First-principles data

Calculations on the band of the antisymmetric deformation of CH3 bonded to N (3 modes per cell) at the reacting site before the step O-H* + (O)2Hf(C5H5)(NMe2)* → (O)3Hf(C5H5)* + HNMe2 (earlier: HfCp(NMe2)3 binds at O-H and loses NMe2 as HNMe2, then the grafted group loses NMe2 as HNMe2 to another O-H) on amorphous SiO2 with 4.1 OH per nm² (1.5 nm² cell) with PBEsol (remark: not checked against measurements; one small patch, and a learned potential made the glass) yield an IR band intensity per simulation cell (electric field along the surface normal) of 12 km/mol. With rev-vdW-DF2, we obtain for the band of the antisymmetric deformation of CH3 bonded to C (2 modes per cell) at the reacting site after the step Si-H* + Ru(EtCp)(dmpd) → Si-Ru(EtCp)* + Hdmpd (dmpd = 2,4-dimethylpentadienyl) on H-terminated Si(100)-(2×1) (one H per dimer atom) (A_cell = 1.2 nm²) (remark: not checked against measurements; the product may have lower forms) an IR band intensity per simulation cell (electric field along the surface normal) of 1.1 km/mol.